Calculations on Ba3GeAlSn2 [Imm2] with r²SCAN+D3(BJ)-ATM+SOC yield a ΔEf of -0.70 eV/atom.
With PBEsol, we obtain for PbCa2CuSi2O8 [P-3m1] a ΔEf of -2.36 eV/atom.
Calculations on Ag2BiPO6 [C2/m] with vdW-DF-cx (remark: doubtful: it includes the strain energy of another functional's geometry) yield a ΔEf of -1.06 eV/atom.
Calculations on Cu2ZnIn2S5 [Cm] with PBEsol yield a ΔEf of -0.56 eV/atom.
Calculations on Cu4AgGa [Cmmm] with optB88-vdW (remark: doubtful: it includes the strain energy of another functional's geometry) yield a ΔEf of 0.03 eV/atom.
With HSE06+D3(BJ), we obtain for SnSeO [P3m1] (remark: doubtful: it includes the strain energy of another functional's geometry) a ΔEf of -0.80 eV/atom.
Calculations on ScTaO4 [P1] with HSE06 yield a ΔEf of -3.33 eV/atom.
Calculations on RbLiPtF6 [P-31m] with AM05 yield a ΔEf of -1.66 eV/atom.
With PBEsol, we obtain for Pb3Zn2SeTe4 [R3m] a ΔEf of -0.29 eV/atom.
With optPBE-vdW, we obtain for SrLiSb [P63/mmc] a ΔEf of -1.01 eV/atom.
Calculations on Ba2TaNbO6 [P4/mmm] with r2SCAN yield a ΔEf of -3.18 eV/atom.
Calculations on PdSn3P4 [I-42m] with r2SCAN yield a ΔEf of -0.11 eV/atom.
With RPA@r²SCAN, we obtain for full-Heusler ZrRu2Sn a ΔEf of -0.69 eV/atom.
Calculations on Ta4CoP [P4/mcc] with PBEsol yield a ΔEf of -0.53 eV/atom.
With PET-OMAD-S (machine-learned potential), we obtain for HfAlNbN3 [P-3m1] (P-3m1 order with 0% unlike pairs) a ΔEf of -1.44 eV/atom.
With HSE06, we obtain for Cu2HgSiSTe3 [Cm] a ΔEf of -0.29 eV/atom.
Calculations on NbWMo2Te8 [Pmm2] with MS0 (remark: doubtful: it includes the strain energy of another functional's geometry) yield a ΔEf of -0.26 eV/atom.
Calculations on Gd2Au2In [P4/mbm] with HSE06 yield a ΔEf of -0.81 eV/atom.
Calculations on SiO2 (silicon(IV) oxide) [C2/m] with RPA@r²SCAN yield a ΔEf of -2.89 eV/atom. Experimentally, SiO2 (alpha quartz, P3121) has a formation enthalpy of -910.94 kJ/mol.
With WC, we obtain for LaScOSe2 [P4/nmm] (remark: doubtful: it includes the strain energy of another functional's geometry) a ΔEf of -2.49 eV/atom.
With r2SCAN, we obtain for Y3VO6 [R3] a ΔEf of -3.46 eV/atom.
Calculations on TiFe2In [P4/mmm] with rVV10 yield a ΔEf of 0.00 eV/atom.
With HSE06, we obtain for TiRhPdGa [F-43m] (remark: doubtful: it includes the strain energy of another functional's geometry) a ΔEf of -0.89 eV/atom.
Calculations on HfTiCu3 [P4mm] with SCAN+rVV10 (remark: doubtful: it includes the strain energy of another functional's geometry) yield a ΔEf of -0.17 eV/atom.